Calculated properties

Formula & Space group & experiment & Theory & Remark & Formation energy [eV/atom] \\
\hline
Ni$_3$PdCo$_2$Fe$_2$ & Pmm2 & - & PET-OMat-S (machine-learned potential) & - & 0.0 \\
K2PbSnF6 & P4/mmm & - & WC & doubtful: it includes the strain energy of another functional's geometry & -2.4 \\
TaBiCa$_2$O$_6$ & Pmm2 & - & MACE-MPA-0 (machine-learned potential) & doubtful: it includes the strain energy of another functional's geometry & -2.5 \\
Al$_4$Te$_3$ & R$\bar{3}$m & - & PET-OMat-S (machine-learned potential) & - & -0.1 \\
Al$_2$Ga$_4$N$_3$As$_3$ & P3m1 & - & BLYP & doubtful: it includes the strain energy of another functional's geometry & -0.3 \\
HfGe$_3$O$_8$ & C2/m & - & RPBE & doubtful: it includes the strain energy of another functional's geometry & -1.8 \\
In$_{12}$Ag$_4$Fe$_7$Ho$_2$ & Cmmm & - & GGA-PBE & - & 0.1 \\
ZrSi$_3$O$_8$ & Immm & - & GGA-PBEsol & - & -2.8 \\
α-cristobalite SiO$_2$ & - & formation enthalpy = -909.5 kJ/mol (α-cristobalite, 298 K) & GGA-PBE & - & -2.8 \\
LaNbO4 & P-4m2 & - & rSCAN & doubtful: it includes the strain energy of another functional's geometry & -3.1 \\
Al$_3$In$_3$N$_4$As$_2$ & P3m1 & - & GGA-PBEsol & - & -0.3 \\
FeRe$_3$Si$_4$ & R3 & - & rSCAN & doubtful: it includes the strain energy of another functional's geometry & -0.2 \\
Ti5NbC3N3 & P3m1 & - & r²SCAN & doubtful: it includes the strain energy of another functional's geometry & -1.5 \\
ScIn2YN4 & C2/m & - & MACE-MPA-0 (machine-learned potential) & - & -0.8 \\
Na2VF6 & P-3m1 & - & GGA-PBE & - & -2.8 \\
MoVTa & P3m1 & - & optB88-vdW & - & -0.1 \\